First-principles data

Formula	Method	Remark	Reaction energy (each species adsorbed separately) [eV]
surface reaction cyclo[CCHCHCH(O)CHCH](ads) → cyclo[CCCHCH(O)CHCH](ads) + H(ads) on Mo(110)	r2SCAN+rVV10//rev-vdW-DF2	not checked against measurements	-0.67
decomposition SiHF₃* → SiHF₂* + F* over Si-terminated IrSi(011), indexed with b < a < c	r2SCAN+rVV10//rev-vdW-DF2	not checked against measurements	-1.77